First-principles data

[r²SCAN+rVV10] O₂ on bare hex-La₂O₃(0001), molecular adsorbate, areal density 0.83 nm⁻²: net Bader charge on the adsorbate = -0.02 e, vacuum level shift on adsorption = -0.06 eV, magnitude of the adsorbate's Hirshfeld spin moment = 1.97 μB